Computed values

Task: estimate the r2SCAN meta-GGA result for a neutral magnesium vacancy defect (VMg) (site 1 of 2) in Mg₂Zn₄SSe₅ (#156) (48-site supercell, all Δμ = 0 relative to the elemental phases).
Answer: formation energy E_f 5.22 eV

Task: estimate the DFT-LDA result for a (101) slab of AuIn₈ (#139) (d_slab = 8.2 Å) (remark: doubtful: it includes the strain energy of another functional's geometry).
Answer: surface energy per unit area 0.51 J/m^2

Q: What does BEEF-vdW give for a 2D slab of Sb₂CrS₆ (#12) (2 layers thick)?
A: The net magnetization is 0.25 μ_B/atom.

Q: What does MS1 give for a neutral tin vacancy defect (VSn) in Cs₂SnHgBr₆ (#225) (40-atom simulation cell) (remark: doubtful: the moment doesn't fit the electron count, so bands are partly filled on this k-mesh)?
A: The total magnetic moment per cell is 1 μB and the largest on-site spin moment is 0.081 μB.

Q: What does DFT (PBEsol) give for a neutral tellurium vacancy defect (VTe) (next to 1 Cd and 3 Mg) in Mg₂Cd₃S₃Te₂ (#8) (30-atom simulation cell)?
A: The calculated largest energy gap near the Fermi level is 0.224 eV and the calculated electronic gap between occupied and empty levels is 0.224 eV.

Task: estimate the vdW-DF-cx result for neutral interstitial palladium (Pdᵢ) in Rb₂PdF₃Cl (#38) (28-atom simulation cell).
Answer: calculated largest energy gap near the Fermi level 1.918 eV and calculated electronic gap between occupied and empty levels 0.775 eV

Task: estimate the HSEsol result for La2RuNi3Si4 (P-4m2).
Answer: DOS within ~0.4 eV of EF 0.337 states/eV per atom

Task: estimate the r2SCAN meta-GGA result for HfZr₂O (#5).
Answer: mass density 8.871 g/cm^3, mean distance to the closest neighbouring atom 2.250 Å, unit-cell edge length a 5.596 Å, b 9.773 Å, c lattice constant 5.161 Å and lattice angle β of the conventional cell 90.72 deg

Q: What does r2SCAN meta-GGA give for platinum replacing palladium (PtPd) (next to 10 Pd and 2 Te) in Pd₇Te (#225) (doped with 14.3% platinum)?
A: The DOS within ~0.4 eV of EF is 1.142 states/eV per atom.

Task: estimate the r²SCAN+rVV10 result for a (001) slab of VF₃ (#62) (d_slab = 7.8 Å).
Answer: workfunction 6.43 eV

Task: estimate the BEEF-vdW result for a (101) slab of Nb₄VRu (#123) (d_slab = 9.0 Å).
Answer: workfunction 3.76 eV

Q: What does r2SCAN meta-GGA give for nickel replacing aluminum (NiAl) in Ga₃AlSb₄ (#6) (1/4 substitution) (remark: doubtful: the moment doesn't fit the electron count, so bands are partly filled on this k-mesh)?
A: The total magnetic moment per cell is 1.37 μB and the largest on-site spin moment is 0.870 μB.